Computed values

| crystal | case | functional | remark | dopant or impurity segregation energy, bulk Mo substitutional site as zero (negative if trapped) [eV] |
|---|---|---|---|---|
| W at the Σ5 (001) twist grain boundary in bcc Mo | substituting on the most compressed Mo site, one solute atom per 0.99 nm² | r2SCAN | this method missed its lab check | 0.08 |